* beryllium-doped Hf0.5Zr0.5O2 in the polar Pca2_1 phase, Be on 3.12% of cation sites with compensating V_O on 1.56% of O sites, (001) epitaxial film, 0% biaxial strain, alloy modeled by one Zr16Hf15BeO63 SQS: r²SCAN+rVV10 mean Born effective charge of Be 1.96 e, mean Born effective charge of Hf 5.22 e, mean Born effective charge of Zr 5.30 e, mean Born effective charge of O -2.62 e